When the reaction Mo(CH2CHCH2)Cp(CO)2* → MoCp(CO)2* + CH2CHCH2* on Mo(110) precovered with 4.6 O per nm² (1.75 nm² cell) is calculated with harmonic transition-state theory on rev-vdW-DF2 (remark: this method missed its lab check on clean surfaces' barriers; any barrier to entering the layer is left out; may be too fast, as any rise to the separated fragments isn't counted), the log10 of the reaction probability per collision from the gas (300 °C, if the layer doesn't block it) is 0.0. We ran harmonic transition-state theory on RPBE//rev-vdW-DF2 on the surface reaction CH3CH2OH_ads → CH2CH2OH_ads + H_ads on Ru(0001) with 5.9 × 10¹⁴ cm⁻² of preadsorbed Cl (1.02 nm² cell) (remark: the barrier may be too high, as the path starts above the reactants' lowest state; any barrier to entering the layer is left out) and found that its log10 of the reaction probability per collision from the gas (300 °C, if the layer doesn't block it) is -14.1.